DFT results

## B2H6 on unpassivated AlN(10-10), coverage 1.08 per nm², reacted: 1 of its B on 1 N, 1 of its B on 1 Al, rearranged, and in the adsorbate 1 B-H bond opened
rev-vdW-DF2//r2SCAN+rVV10 results
remark: not checked against measurements; other products may be lower
reactive adsorption energy from the gas (negative if exothermic): -2.35 eV

## AlMe3 adsorbed on bare amorphous InGaZnO4, coverage 0.86 per nm², reacted: split into AlC2H6 (on O and Zn) and CH3 (on In), 1 Al-C bond opened
HSE06-D3//r2SCAN+rVV10 results
remark: not checked against measurements; one small patch, and a learned potential made the glass; counts from the monomer, though the vapour can be largely dimers; other products may be lower
reactive adsorption energy from the gas (negative if exothermic): -3.71 eV

## HfCl4 on fluorinated wurtzite ZnO(10-10) with 11.9 F/nm², coverage 0.75 per nm², reacted: split into HfCl3 (on F, O and Zn) and Cl (on Zn), 1 Hf-Cl bond opened
ωB97M-V//r2SCAN+rVV10 results
remark: not checked against measurements; the surface is metastable, as it has a lower form; other products may be lower
reactive adsorption energy from the gas (negative if exothermic): -3.15 eV

## WF6 adsorbed on amorphous SiO2 with 4.1 OH per nm², coverage 0.69 per nm², reacted: split into WF5 (on O) and F (on Si), 1 W-F bond opened
r2SCAN+rVV10 results
remark: this method missed its lab check; one small patch, and a learned potential made the glass; the surface is metastable, as it has a lower form; other products may be lower
reactive adsorption energy from the gas (negative if exothermic): -1.62 eV

## MoO2Cl2/Si(110):H, with each top-layer Si bonded to a single H, coverage 0.80 per nm², reacted: MoO2HCl2 (with H from the surface, on Si)
ωB97M-V//r2SCAN+rVV10 results
remark: not checked against measurements; other products may be lower
reactive adsorption energy from the gas (negative if exothermic): -0.63 eV

## Hf(NMe2)4 adsorbed on bare rutile TiO2(110), coverage 0.87 per nm², reacted: split into HfC6H18N3 (on O and Ti) and C2H6N (on Ti), 1 Hf-N bond opened
HSE06-D3//r2SCAN+rVV10 results
remark: not checked against measurements; depends on the slab's thickness; other products may be lower
reactive adsorption energy from the gas (negative if exothermic): -4.53 eV

## Hf(NEtMe)4 adsorbed on amorphous HfO2 with 6.7 OH per nm², coverage 0.42 per nm², reacted: HfC12H33N4 (with H from the surface, on O)
ωB97M-V//r2SCAN+rVV10 results
remark: not checked against measurements; one small patch, and a learned potential made the glass; other products may be lower
reactive adsorption energy from the gas (negative if exothermic): -2.68 eV

## atomic O adsorbed on chlorinated α-Al2O3(0001), with 5.1 terminal Cl and 5.1 bridging OH per nm², coverage 0.73 per nm², reacted: OCl (with Cl from the surface, on Al)
HSE06-D3//r2SCAN+rVV10 results
remark: not checked against measurements; other products may be lower
reactive adsorption energy from the gas (negative if exothermic): -2.38 eV

## AlMe3 adsorbed on bare Ge(111), with adatoms and rest atoms (2×2), coverage 0.60 per nm², reacted: split into AlC2H6 (on Ge) and CH3 (on Ge), 1 Al-C bond opened
ωB97M-V//r2SCAN+rVV10 results
remark: the same calculation in r2SCAN+rVV10 missed its lab check; counts from the monomer, though the vapour can be largely dimers; other products may be lower
reactive adsorption energy from the gas (negative if exothermic): -1.94 eV

## Ta(NMe2)5 adsorbed on β-Si3N4(0001) with 6.0 OH and 6.0 NH per nm², coverage 0.67 per nm², reacted: TaC10H31N5 (with H from the surface, unbound)
RPBE-D3//r2SCAN+rVV10 results
remark: not checked against measurements; the surface is metastable, as it has a lower form; other products may be lower
reactive adsorption energy from the gas (negative if exothermic): -1.36 eV

## SiI4 adsorbed on the clean Cu(111) surface, coverage 1.14 per nm², reacted: split into SiI (on Cu) and 3 × I (on Cu), 3 I-Si bonds opened
r2SCAN+rVV10 results
remark: this method missed its lab check
reactive adsorption energy from the gas (negative if exothermic): -4.54 eV

## acetone adsorbed on Ru(0001), with a full layer of H in fcc hollows, coverage 0.99 per nm², reacted: C3H7O (with H from the surface, on Ru)
vdW-DF2 results
remark: not checked against measurements; other products may be lower
reactive adsorption energy from the gas (negative if exothermic): -0.70 eV

## TiCl4/C54-TiSi2(001), clean surface, coverage 0.64 per nm², reacted: split into TiCl3 (on Si and Ti) and Cl (on Ti), 1 Ti-Cl bond opened
optB88-vdW results
remark: not checked against measurements; the thin slab distorts; the surface is metastable, as it has a lower form
reactive adsorption energy from the gas (negative if exothermic): -4.25 eV

## acetic acid adsorbed on TiN(111), with a full layer of O in the places of the next N, coverage 1.08 per nm², reacted: split into C2H3O2 (on Ti) and H (on O), 1 O-H bond opened
vdW-DF2 results
remark: not checked against measurements; an idealized termination; other products may be lower
reactive adsorption energy from the gas (negative if exothermic): -1.73 eV

## GeH4 adsorbed on bare NiSi(010), in the setting Pnma, whose b is the shortest axis, coverage 0.89 per nm², reacted: split into GeH3 (on Ni and Si) and H (on Si), 1 Ge-H bond opened
r2SCAN+rVV10 results
remark: not checked against measurements; the thin slab distorts; the surface is metastable, as it has a lower form; other products may be lower
reactive adsorption energy from the gas (negative if exothermic): -1.79 eV

## GaMe3 adsorbed on bare β-Ga2O3(010), coverage 0.73 per nm², reacted: split into GaC2H6 (on O) and CH3 (on Ga), 1 Ga-C bond opened
RPBE-D3//r2SCAN+rVV10 results
remark: not checked against measurements; the surface is metastable, as it has a lower form; other products may be lower
reactive adsorption energy from the gas (negative if exothermic): -2.86 eV